First-principles data

Ba₂IrO₅ (No. 123) by r²SCAN+rVV10 -> ΔEf -2.04 eV/atom
Cs2TiF6 (Fm-3m) by r²SCAN+U -> ΔEf -3.52 eV/atom